First-principles data

Formula, Symmetry, Method, Shear elastic modulus [GPa], Young's modulus [GPa]
Mo₅Re₃O₂₄, "P1, #1", r2SCAN+U, 56.7, 119